Calculated properties

r²SCAN gives MgBi4O8 (space group P-1) (+1% biaxial strain in the (001) plane) a mean atomic volume of 15.4 Å³/atom. GGA-PBEsol predicts that rhombohedral BiCa2Br (space group #166) (-1% uniaxial strain along [0001]) has a wavenumber of the lowest-lying optical phonon at the Brillouin zone centre (negative if imaginary) of 46.88 cm⁻¹. GGA-PBEsol predicts that monoclinic FeLiO2 (space group #12) has a net magnetization of 0.25 μ_B/atom. HSE predicts that orthorhombic SbPO4 (space group #63) has a theoretical electronic band gap of 5.00 eV.